Within r2SCAN, P3Rh6ScSi (P-6, #174) is found to have a mass density of 8.43 g/cm^3, an energy above the convex hull of competing phases of 5 meV per atom, a crystal binding energy relative to isolated atoms of 5.68 eV per atom and an electronic DOS g(EF) of 0.57 per eV per atom.